| formula | symmetry | case | theory | result | expt. |
|---|---|---|---|---|---|
| ClFHTl(121) surface | Ima2, orthorhombic | - | r2SCAN+rVV10 | E_surf 0.28 J/m2 | - |
| NiTi2Zr | Cmcm, orthorhombic | spin-orbit: if heavy | r²SCAN | Allen–Dynes logarithmic average frequency 14.8 meV; clean-limit λ_L (r2SCAN, SOC-corrected where applicable) 92 nm; intrinsic coherence length ξ_0 (r²SCAN, SOC-corrected where applicable) 25 nm; relative spread of the superconducting gap over the Fermi surface (r2SCAN, with any SOC correction) 32 %; electron–phonon coupling constant times mean square phonon energy (r2SCAN, including any spin–orbit correction) 268 meV² | - |
| MgO6P2 | C2/c, monoclinic | - | r²SCAN | mass density 2.98 g/cm^3; E_hull (compound itself excluded from the hull) -41 meV atom⁻¹; cohesive energy per atom 5.43 eV/atom | MgO6P2 (amorphous): density 2.43 g/cm³ (melt-quenched glass) |
| As4BeSi2Zn(101) surface | I-4, tetragonal | - | r²SCAN | E_surf 0.99 J/m2 | - |
| GeO4Sr2 | P2_1/c, monoclinic | - | r²SCAN | r2SCAN-BTE phonon thermal conductivity at 300 K, maximised over all directions 2.48 W m-1 K-1 | - |
| barium tetragermanate-type BaO9Si4 | P321, trigonal | - | a photodiode's simulation (drift-diffusion, with HSE06's gap and AMSET on r2SCAN's bands) | bandwidth-efficiency product (BEP) 0.00 GHz; quantum efficiency η at λ = 193 nm 0.00 % | - |
| La2O4Zn | Pnma, orthorhombic | - | r2SCAN+rVV10 | G 38 GPa; Young's modulus E 100 GPa | - |
| N3TaZn2 | Cmc2_1, orthorhombic | - | r²SCAN | ion-clamped dielectric constant (r²SCAN) 6.35 | - |